Simulation summary

intermediate formed when BF₃ undergoes gas-phase ligand exchange with AlCl₃ to yield BClF₂ and AlCl₂F, singlet, with both the old and the new bonds
functional: ωB97X-D3(BJ)
B-F distance (bond that the reaction breaks): 1.50 Å
B-F Mayer bond order (bond that the reaction breaks): 0.68
Al-Cl distance (bond that the reaction breaks): 2.21 Å
Al-Cl Mayer bond order (bond that the reaction breaks): 0.79
B-Cl distance (bond that the reaction forms): 2.08 Å
B-Cl Mayer bond order (bond that the reaction forms): 0.63

bare TiSi₂(001) in the C54 phase, full inhibitor layer of acetylacetone (enol) (bound by Hacac → C5H7O2* + H*), 1.57 nm² cell, 2.6 molecules per nm²
functional: r2SCAN+rVV10
remark: the slab has a lower form
diameter of the widest opening once the most weakly held molecule is removed: 4.6 Å
fraction of the surface covered by the molecules' van der Waals spheres: 0.85
diameter of the widest opening: 1.7 Å
mean height of the molecules' top atoms above the surface: 5.0 Å